crystal	space group	system	theory	remark	result
h-BN	-	defect pair of a nitrogen antisite on the boron site and a boron antisite on the nitrogen site, at the measured lattice, charge 0, atom: N with 2 B at 1.34 to 1.47 Å and 1 N at 1.43 Å, part of the defect	r²SCAN	the vacancy's electrons may be shared out unevenly	net Bader charge on N in the ground state -1.45 e; Δq_Bader(N) relative to the pristine bulk 0.77 e
HfSiO4	I41/amd	N on O's site next to Si on Hf's site, charge +3, atom: N with 2 O at 1.46 Å, 1 Si at 1.85 Å and 1 Hf at 2.91 Å, part of the defect	r²SCAN	-	net Bader charge on N in the ground state -0.28 e
(NH2 + H)/AlN(10-10) (one Al-NH2 bond per top Al, one N-H bond per top N)	-	surface N atom (bonded to 3 H and Al; donating an H bond to N, donating an H bond to O; 0.1 Å above the adsorbate-free surface's top heavy atom) beside reacted acetylacetone (enol) (split into C5H7O2 (with no bond to the surface) and H (on N)), adsorbed at an areal density of 1.08/nm²	r2SCAN on r2SCAN+rVV10 geometries	other products may be lower	net Bader charge of the nitrogen atom in the ground state -1.51 e; Bader charge on core-ionised N, counting the hole's positive charge -1.45 e
clean (-111)-oriented monoclinic HfO2 surface	-	N atom (bonded to N and C, and to Hf of the surface) of intact adsorbed benzotriazole, adsorbed at an areal density of 0.76/nm²	r2SCAN on r2SCAN+rVV10 geometries	at best metastable, as a reacted form is lower; less sure, as electrons probably drifted into a level that the hole pulls down	Bader charge on core-ionised N, counting the hole's positive charge -0.80 e; Bader electrons gained by the adsorbate upon core-hole creation (overestimates the charge transfer) 0.24
wurtzite GaN	-	technetium substituting for gallium, in the q = 0 charge state	r²SCAN	-	N Bader charge (mean of 3 atoms, 2.0 Å from defect centre) -1.50 e; Bader partial charge q on one nitrogen atom lying 2.1 Å from the defect center -1.52 e; Bader partial charge q on one nitrogen atom lying 3.1 Å from the defect center -1.61 e; Ga Bader charge (mean of 3 atoms, 3.1 Å from defect centre) 1.61 e; Ga Bader charge (mean of 6 atoms, 3.2 Å from defect centre) 1.60 e; Ga Bader charge (mean of 3 atoms, 3.3 Å from defect centre) 1.61 e
monoclinic HfO2(010) slab contacted on both sides by TiN(001), with a surplus of 7.5 O atoms nm⁻²	-	N atom (bonded to 1 N at 1.40 Å and 3 Ti at 2.01 to 2.07 Å; 2.6 Å from the defect's centre; in the electrode's outer plane) at interstitial O (0.3 Å into the electrode from the electrode's outer plane) in a stack	r²SCAN	one small model of the interface; includes a wider rearrangement of the stack; atoms move off their sites	ground-state net Bader charge on the nitrogen atom -0.97 e